crystal, space group, system, observed, method, remark, CBM effective mass [mₑ]
Ga2Te5, I4/m, -, -, LAK, -, 0.24
Ge5Si9, No. 8, +2.4% shear strain between [001] and [010], -, GFN1-xTB (tight binding), doubtful: the gap is so narrow that the bands may be inverted, 0.33
ZnCdTe2, No. 115, "+1.6% uniaxial strain along [001], other dimensions held", -, DFT-PBE, -, 0.06
HfZrCl8, P2, +3% biaxial strain in the (001) plane, -, PBE+D3(BJ), doubtful, 6.36
Zr2GeSiO8, No. 115, +1.5% biaxial strain in the (100) plane, -, DFT-PBEsol, -, 0.79
ZnSnO2, Imma, -, -, r²SCAN+rVV10, doubtful, 0.25
Cd2SeTe, P3m1, +2.4% biaxial strain in the (0001) plane, -, DFT-PBE, doubtful: the gap is so narrow that the bands may be inverted, 0.04
VLiCs2S4, No. 70, "+2.4% uniaxial strain along [010], other dimensions held", -, DFT-PBEsol, -, 1.56
monoclinic tungstia, No. 14, +2% biaxial strain in the (001) plane, "unstrained WO3 (P21/c): electron mass 0.9 m_e (298 K, approximate value)", DFT-PBEsol, doubtful, 0.33
BST 50/50 (BaSrTi2O6), No. 160, -1.6% biaxial strain in the (0001) plane, -, optB88-vdW, -, 0.93
PtHfS2Se2, No. 6, -, -, PBE+D3(BJ), -, 0.50
Ta3LuO9, No. 11, "-2.25% biaxial strain in the (100) plane, other dimensions held", -, DFT-PBEsol, doubtful, 1.68